Simulation summary

We ran HSE06 on platinum-site nickel ($\mathrm{Ni_{Pt}}$) in L12 MnPt$_{3}$ (substituted fraction x = 1/24) and found that its substitutional energy is -0.11 eV.

We ran r2SCAN on aluminum-site rhodium ($\mathrm{Rh_{Al}}$) in Ti$_{3}$Al (trititanium aluminide) [P6$_{3}$/mmc, hexagonal] (substituted fraction x = 1/6) and found that its substitutional energy is 0.53 eV.

When vanadium-site hafnium ($\mathrm{Hf_{V}}$) in Ti$_{2}$V$_{2}$GeSi [P4mm, tetragonal] (substituted fraction x = 1/8) is calculated with PBEsol, the substitutional energy is 0.79 eV.

We ran LDA on Te substituting for S (site 2 of 2) in Y4AgSeS2 [P2/m] (1 in 8) (remark: doubtful: it includes the strain energy of another functional's geometry) and found that its substitutional energy is 2.17 eV.

When Au substituting for Co (site 2 of 3) in Co5Al4Ge [P4/mmm] (1 in 20) is calculated with N12 (remark: doubtful: it includes the strain energy of another functional's geometry), the substitutional energy is 1.77 eV.

When gold-site niobium ($\mathrm{Nb_{Au}}$) in purple plague (AuAl$_{2}$) [Fm$\bar{3}$m, cubic] (substituted fraction x = 1/8) is calculated with LDA (remark: doubtful: it includes the strain energy of another functional's geometry), the substitutional energy is 3.31 eV.

We ran r2SCAN+rVV10 on phosphorus-site selenium ($\mathrm{Se_{P}}$) (site 2 of 2) in Ga$_{4}$NP$_{2}$As [Cm, monoclinic] (substituted fraction x = 1/8) and found that its substitutional energy is 0.22 eV.

We ran r2SCAN+rVV10 on zinc-site platinum ($\mathrm{Pt_{Zn}}$) in kesterite CZTS (substituted fraction x = 1/4) and found that its substitutional energy is 2.48 eV.

We ran HSE06 on Lu substituting for Pt (next to 6 Te) in mitrofanovite Pt3Te4 [R-3m] (1 in 21) (remark: doubtful) and found that its substitutional energy is -0.70 eV.

We ran PBEsol on oxygen-site hydrogen ($\mathrm{H_{O}}$) (site 3 of 4) in BaTeO$_{4}$ (barium tellurate) [P2$_{1}$/c, monoclinic] (substituted fraction x = 1/32) and found that its substitutional energy is 3.39 eV.

We ran r2SCAN+rVV10 on Hf substituting for V (site 1 of 2) in monoclinic InVO4 [C2/m] (1 in 4) and found that its substitutional energy is -0.01 eV.

We ran vdW-DF-cx on arsenic-site lead ($\mathrm{Pb_{As}}$) in Cu$_{3}$AsS$_{4}$ [P$\bar{4}$3m, cubic] (substituted fraction x = 1/4) (remark: doubtful: it includes the strain energy of another functional's geometry) and found that its substitutional energy is -0.46 eV.

We ran PBEsol on aluminum-site tin ($\mathrm{Sn_{Al}}$) (4-fold site) in Ba$_{5}$InAl$_{5}$ [P$\bar{6}$m2, hexagonal] (substituted fraction x = 1/15) and found that its substitutional energy is -0.64 eV.

We ran r2SCAN on platinum-site copper ($\mathrm{Cu_{Pt}}$) in a sheet of PtPdTe$_{3}$S (substituted fraction x = 1/4) (remark: doubtful: it includes the strain energy of another functional's geometry) and found that its substitutional energy is 1.38 eV.

When chromium-site manganese ($\mathrm{Mn_{Cr}}$) in Na$_{3}$CrH$_{6}$ [R$\bar{3}$, rhombohedral] (substituted fraction x = 1/7) is calculated with PBEsol, the substitutional energy is 0.15 eV.

We ran MACE-MPA-0 (machine-learned potential) on copper-site antimony ($\mathrm{Sb_{Cu}}$) in chalcopyrite copper gallium sulfide (substituted fraction x = 1/8) and found that its substitutional energy is 2.67 eV.

When lithium-site sodium ($\mathrm{Na_{Li}}$) in Li$_{2}$Cu$_{2}$TeO$_{6}$ [C2/m, monoclinic] (substituted fraction x = 1/8) is calculated with MACE-MPA-0 (machine-learned potential), the substitutional energy is 0.51 eV.

When Mg substituting for Zn in Ba4AgZn [P4/mmm] (1 in 4) is calculated with HSE06, the substitutional energy is 0.35 eV.

We ran r2SCAN on cobalt-site aluminum ($\mathrm{Al_{Co}}$) in CoNiSi$_{4}$ [Pmmn, orthorhombic] (substituted fraction x = 1/4) and found that its substitutional energy is 3.96 eV.

We ran MS-B86bl on copper-site aluminum ($\mathrm{Al_{Cu}}$) in L12 AuCu$_{3}$ [Pm$\bar{3}$m, cubic] (substituted fraction x = 1/24) (remark: doubtful: it includes the strain energy of another functional's geometry) and found that its substitutional energy is -0.97 eV.

When strontium-site barium ($\mathrm{Ba_{Sr}}$) in SrPd$_{4}$Si [Pmma, orthorhombic] (substituted fraction x = 1/4) is calculated with HSE06, the substitutional energy is 0.31 eV.

When gallium-site lead ($\mathrm{Pb_{Ga}}$) in La$_{5}$Ru$_{3}$Ga$_{2}$ [I2$_{1}$3, cubic] (substituted fraction x = 1/8) is calculated with PET-OMat-S (machine-learned potential), the substitutional energy is 0.61 eV.

We ran HSE06 on hafnium-site lead ($\mathrm{Pb_{Hf}}$) in HfNb$_{3}$V$_{2}$N$_{6}$ [P3m1, trigonal] (substituted fraction x = 1/4) and found that its substitutional energy is 7.11 eV.

When Rb substituting for Sr in SrIn2SnO6 [R3] (1 in 4) is calculated with r2SCAN+D3(BJ)-ATM (remark: doubtful: it includes the strain energy of another functional's geometry), the substitutional energy is 5.66 eV.

When tellurium-site bismuth ($\mathrm{Bi_{Te}}$) (site 3 of 7) in Cd$_{3}$Zn$_{4}$Te$_{7}$ [P1, triclinic] (substituted fraction x = 1/14) is calculated with PBEsol (remark: doubtful), the substitutional energy is 1.74 eV.

When magnesium-site gold ($\mathrm{Au_{Mg}}$) in MgTi$_{4}$InC$_{2}$ [P$\bar{6}$m2, hexagonal] (substituted fraction x = 1/4) is calculated with PBEsol, the substitutional energy is -1.04 eV.

We ran r2SCAN+rVV10 on silicon-site platinum ($\mathrm{Pt_{Si}}$) in Mn5Si3-type Zr$_{5}$Si$_{3}$ (substituted fraction x = 1/12) and found that its substitutional energy is 0.57 eV.

When selenium-site antimony ($\mathrm{Sb_{Se}}$) (site 4 of 7) in HfSn$_{3}$SSe$_{7}$ [P3m1, trigonal] (substituted fraction x = 1/21) is calculated with rMS-RPBEl (remark: doubtful: it includes the strain energy of another functional's geometry), the substitutional energy is 1.56 eV.

We ran PET-OMat-S (machine-learned potential) on selenium-site sulfur ($\mathrm{S_{Se}}$) in 2H-niobium diselenide [P6$_{3}$/mmc, hexagonal] (substituted fraction x = 1/16) (remark: doubtful: it includes the strain energy of another functional's geometry) and found that its substitutional energy is -0.18 eV.

We ran PBEsol on phosphorus-site tin ($\mathrm{Sn_{P}}$) (site 1 of 4) in ordered GaP$_{0.5}$As$_{0.5}$ [Pm, monoclinic] (substituted fraction x = 1/8) and found that its substitutional energy is 1.75 eV.

When molybdenum-site vanadium in beta-Mn-type Mo$_{3}$Al$_{2}$C (substituted fraction x = 1/12) is calculated with r2SCAN+SOC (remark: doubtful: it includes the strain energy of another functional's geometry), the substitutional energy is -0.73 eV.

When germanium-site gallium ($\mathrm{Ga_{Ge}}$) in Y$_{2}$Rh$_{3}$Ge [R$\bar{3}$m, rhombohedral] (substituted fraction x = 1/4) is calculated with PBEsol, the substitutional energy is 0.25 eV.